Calculated properties

tetragonal VWGeSi3 (110) (P4mm) (11.3 Å thick film) was studied in GGA-PBEsol, where its workfunction equals 4.28 eV.
Within r²SCAN, the (110) surface of YNb2Ru3 (P4/mmm) (8.9 Å film) is found to have a workfunction of 4.00 eV.
The neutral Li interstitial in monoclinic IrInO4 (P21/c) (24 atoms per supercell, pure elements as reference) was studied in r2SCAN+rVV10, where its energy of formation equals -2.48 eV.
Zn substituting for In in a sheet of InSbGeTe4 (1 in 4) was studied in r²SCAN (remark: doubtful), where its workfunction equals 4.95 eV.
A neutral Hf vacancy in orthorhombic ScHfZr6 (Amm2) (32 atoms/cell) was studied in r2SCAN+D3(BJ)-ATM+SOC, where its DOS near EF (about ±0.4 eV) equals 1.003 states/eV per atom.
Within HSE03, hexagonal TaMo2C (11-20) (P63/mmc) (7.5 Å thick film) is found to have a DOS near EF (about ±0.2 eV) of 0.632 states/eV per atom.
Al substituting for In in HfFeRhIn (F-43m) (1 in 8) was studied in r²SCAN, where its unit-cell edge length a equals 6.294 Å, its mean dopant-site bond length (CN = 8) equals 2.659 Å and its ΔV/V (per-atom volumes) equals -1.098 %.
Cl replacing Se (next to 1 Mo and 2 V) in orthorhombic MoVSe4 (Pmma) (6.25% Cl doping) was studied in HSE03 (remark: doubtful), where its M_tot per cell equals 2.982 μB and its maximum local spin moment equals 1.386 μB.
monoclinic HfS2Cl2 (C2/m) was studied in v2-sregTM, where its median optical excitation energy equals 6.765 eV.
Within GGA-PBEsol, monoclinic PtNiGe2 (010) (P21/m) (5.4 Å thick film) is found to have a DOS near EF (about ±0.2 eV) of 0.534 states/eV per atom.
hexagonal Al3AsSb2 (P63mc) was studied in GGA-PBEsol, where its elastic stiffness coefficient c33 equals 121.5 GPa, its elastic stiffness coefficient c44 equals 24.39 GPa, its ν_VRH equals 0.277, its Vickers hardness HV from an empirical formula equals 4.597 GPa, its aggregate compressional wave velocity VP equals 4.919 km s⁻¹ and its polycrystalline transverse sound velocity equals 2.733 km s⁻¹.
Ge replacing As in half-Heusler TiIrAs (1 out of 16) was studied in r²SCAN, where its unit-cell edge length a equals 5.903 Å, its mean dopant-site bond length (CN = 4) equals 2.567 Å and its ΔV/V (per-atom volumes) equals 0.088 %.
orthorhombic TiW3 (010) (Immm) (8.9 Å thick film) was studied in r²SCAN, where its workfunction equals 4.78 eV.
The (100) surface plane of tetragonal dicobalt boride (Co2B) (I4/mcm) (4.9 Å thick film) was studied in GGA-PBEsol, where its total magnetic moment per atom equals 0.68 Bohr magnetons per atom.
Within rev-vdW-DF2, a 2D sheet of 2H-vanadium disulfide (number of layers: 1) is found to have a mean nearest-neighbour (NN) spacing of 2.353 Å, a thickness between the outermost atoms of 2.977 Å and a unit-cell edge length a of 3.156 Å.
Within r²SCAN, the (110) surface plane of tetragonal hafnium monosulfide (HfS) (I41md) (8.3 Å thick film) is found to have a mean nearest-neighbour (NN) spacing of 2.545 Å, a vertical distance between the film's topmost and bottommost nuclei of 7.480 Å and a smallest interatomic separation of 2.469 Å.
A neutral Mn vacancy in tetragonal MnRhAsO (P4/nmm) (32 atoms/cell) was studied in HSE06, where its DOS near EF (about ±0.4 eV) equals 0.126 states/eV per atom, its spin polarization near EF equals 27.99 %, its M_tot per cell equals 5.583 μB and its maximum local spin moment equals 4.262 μB.
trigonal CsCaSbBr6 (P312) was studied in HISS, where its CBM effective mass equals 1.12 m_0.
hexagonal Sc3Pt2Ga3 (10-10) (P-62m) (12.2 Å thick film) was studied in r²SCAN, where its calculated electronic band gap equals 0.00 eV.
Within GGA-PBEsol, a substitutional Li dopant in cubic iron (Fe) (Fm-3m) (1 out of 27) (remark: doubtful: the cells may be in different spin or electronic states, so their differences needn't come from the stated change) is found to have a M_tot per cell of 7.156 μB.
Within optB88-vdW, trigonal Ta2W (10-10) (P-3m1) (7.9 Å thick film) (remark: doubtful: it includes the strain energy of another functional's geometry) is found to have a surface formation energy of 3.18 J m⁻².
tetragonal NiAu (100) (P4/nmm) (11.3 Å thick film) was studied in HSE06 (remark: doubtful: the cells may be in different spin or electronic states, so their differences needn't come from the stated change), where its workfunction equals 4.71 eV.
hexagonal TiCrAlC (11-20) (P-6m2) (4.4 Å thick film) was studied in r2SCAN+rVV10, where its surface formation energy equals 2.68 J m⁻².
Within MS0, rhombohedral PdAu2Zn2 (R-3m) (remark: doubtful: it includes the strain energy of another functional's geometry) is found to have a formation energy from the elements of -0.34 eV per atom.